DFT results

At the r2SCAN level, a neutral As vacancy in CaAsN (space group P21/m) (48-atom cell) (remark: doubtful: the moment doesn't fit the electron count, so bands are partly filled on this k-mesh) shows a total spin magnetic moment of the cell of 1.167 μB and a largest atomic spin magnetic moment of 0.508 μB.
According to MACE-MPA-0 (machine-learned potential), rhombohedral LaY$_3$Ni$_{14}$ (space group R3m) has a modulus of rigidity (Hill average) of 54.52 GPa, an E$_{VRH}$ of 143.0 GPa, a maximum zone-centre vibrational frequency of the computational cell of 290.3 1/cm, a mixing enthalpy with respect to R$\bar{3}$m Y$_2$Ni$_7$ and R$\bar{3}$m La$_2$Ni$_7$ of 8.278 meV/atom, a Voigt-Reuss-Hill Poisson ratio ν$_{VRH}$ of 0.312 and a v$_L$ (polycrystal) of 5.045 km/s.
According to r2SCAN, Hf$_{\mathrm{Zr}}$ in tetragonal Zr$_2$PbO$_2$ (space group I4/mmm) (with 10% hafnium) has a density of states within about 0.4 eV of the Fermi energy of 0.418 states/eV per atom.
At the HSE06 level, a (100)-oriented tetragonal ordered Mg$_{0.2}$Hg$_{0.8}$S$_{0.2}$Te$_{0.8}$ surface (space group I$\bar{4}$m2) (thickness t = 9.1 Å) shows an E$_{vac}$ − E$_{VBM}$ of 5.6 eV.
At the r2SCAN level, a neutral Y vacancy in LaYRu4 (space group F-43m) (24-atom cell) shows a density of states within about 0.4 eV of the Fermi energy of 1.217 states/eV per atom.
According to HSE12, the (100) surface of TbNi2B2C (space group I4/mmm) (7.0 Å film) has a density of states within about 0.2 eV of the Fermi energy of 0.241 states/eV per atom, a spin polarization near the Fermi level of 3.30 % and a largest atomic spin magnetic moment of 5.992 μB.
According to HSE06, monoclinic Au$_4$Ag$_7$Sb (space group C2/m) has a calculated electronic band gap of 0.0 eV.
At the r2SCAN level, Ag$_{\mathrm{Mg}}$ (next to 3 Mg, 3 Pd and 1 Zn) in trigonal Mg$_6$Pd$_2$Zn (space group P$\bar{3}$m1) (1 out of 24) shows a unit-cell edge length a of 4.615 Å, a unit-cell edge length c of 8.629 Å and a relative variation of the volume per atom of -0.455 %.
At the mBEEF level, monoclinic Ga$_6$PAs$_2$Sb$_3$ (space group Cm) (remark: doubtful: it includes the strain energy of another functional's geometry) shows a formation energy from the elements of -0.3 eV atom⁻¹.
According to r2SCAN+D3(BJ), a two-dimensional crystal of BiSbTe$_3$ (remark: doubtful) has an E$_{vac}$ − E$_{VBM}$ of 5.3 eV.
According to r2SCAN, tetragonal Ag$_{12}$InSn$_3$ (space group P4/mmm) has a unit-cell edge length a of 4.182 Å and a unit-cell edge length c of 17.12 Å.
At the HSE06 level, a (100)-oriented tetragonal La$_2$Ir$_2$Pt$_2$P$_3$ surface (space group I$\bar{4}$m2) (thickness t = 4.1 Å) (remark: doubtful: it includes the strain energy of another functional's geometry) shows a specific surface energy of 1.6 J/m2.
According to HSE06, Hg$_{\mathrm{Al}}$ in rhombohedral Ti$_2$AgAl$_3$ (space group R$\bar{3}$m) (1 out of 12) has a substitution energy E$_{sub}$ of 0.9 eV.
At the mBEEF level, tetragonal Cr$_4$Fe$_5$ (space group I4/mmm) shows a density of states within about 0.2 eV of the Fermi energy of 0.654 states/eV per atom, a spin polarization near the Fermi level of 17.31 % and a largest atomic spin magnetic moment of 2.477 μB.
According to OFR2, cubic ZrOsFeSn (space group P$\bar{4}$3m) has a density of states within about 0.4 eV of the Fermi energy of 0.319 states/eV per atom.
At the r2SCAN level, a (110)-oriented cubic Sc$_2$PtPd surface (space group Fm$\bar{3}$m) (thickness t = 11.5 Å) shows a calculated electronic band gap of 0.0 eV.
According to r2SCAN, Ga$_{\mathrm{Mg}}$ in cubic ordered Mg$_{0.5}$Zn$_{0.5}$Ag (space group Fm$\bar{3}$m) (1 out of 8) has a substitution energy E$_{sub}$ of 0.6 eV.
At the PBEsol level, Ag8Sn3 (space group C2/m) shows a formation energy from the elements of 0.0 eV atom⁻¹.
According to r2SCAN, neutral Ti$_{\mathrm{Nb}}$ (next to 8 Nb) in cubic TiNb$_3$ (space group Fm$\bar{3}$m) (periodic cell with 32 atoms) has a mean radial displacement of the defect's first coordination shell (positive outward) of 0.028 Å and a largest host-atom relaxation distance of 0.053 Å.
According to r2SCAN, a (001)-oriented film of CoRh$_2$Te$_4$ (roughly 12 angstroms thick, using the ordered phase's crystallographic axes, outermost tellurium atoms replaced by sulfur) has a workfunction of 5.2 eV.
At the rVV10 level, a two-dimensional crystal of trigonal V$_2$CS$_2$ (space group P$\bar{3}$m1) (1-layer slab) shows a formation energy from the elements of -0.8 eV atom⁻¹.
According to r2SCAN, neutral Ag$_{\mathrm{As}}$ (site 1 of 2) in tetragonal Ba$_8$AgAs$_5$ (space group I$\bar{4}$) (28-atom supercell, elemental reference states) (remark: doubtful) has a formation energy E$_f$ of 3.3 eV.
According to HSE06, a (10$\bar{1}$0)-oriented hexagonal YH$_3$O$_3$ surface (thickness t = 10.8 Å) has an electron affinity χ of 1.4 eV.
According to HSE06, triclinic MgP$_4$ (space group P$\bar{1}$) has a calculated largest energy gap near the Fermi level of 1.188 eV and a calculated E$_{gap}$ (HOMO-LUMO) of 1.188 eV.